| compound | system | method | remark | net GPC (Ru, 100 °C) [atoms/nm²] | net GPC (Ru, 200 °C) [atoms/nm²] |
|---|---|---|---|---|---|
| thermal ALD of Ru on Ru(0001) from Ru(PhEt)(chd), then O2, then NH3 | doses: 10 Pa for 2 s then 100 Pa for 10 s then 100 Pa for 10 s, with 5 s purges, PhEt: ethylbenzene, chd: 1,3-cyclohexadiene | a mean-field microkinetic model on r2SCAN+rVV10//rev-vdW-DF2 (worse than guessing on published processes) | this model missed its lab check; the model has no sink for the precursor's carbon, so any that stays limits growth; no growth of Ru, with solid RuO2 favoured; that may be false, as this functional puts deposition too far uphill | 0.00 | 0.00 |